Calculated properties

tetragonal Ta-V-Cr-Co compound TaV₃Cr₂Co₂ (I4mm) | PET-OMat-S (machine-learned potential) | shear modulus (Hill average): 65.47 GPa | Young's modulus (Hill average): 177.2 GPa | highest zone-centre vibration of the computed cell: 317.3 cm⁻¹ | energy of mixing from Ta2CrCo and V2CrCo in the P4/mmm structure: 22.28 meV/atom | Poisson's ratio (Hill average): 0.353 | longitudinal speed of sound in a polycrystal: 5.655 km/s
Ti5Rh3 (P63/mcm), Mo substituting for Ti (8-fold site), 1 in 20 | PET-OMat-S (machine-learned potential) | substitution energy: 0.69 eV
trigonal silver aluminum selenide AgAlSe₂ (P3m1), (112̄0) facet, film 7.4 angstroms in thickness | DFT-PBEsol | surface energy: 0.11 J/m2
Zn6SSe2Te3 (P3m1) | DFT-HSE06 | calculated widest gap near the Fermi level: 1.417 eV | calculated gap between filled and empty levels: 1.417 eV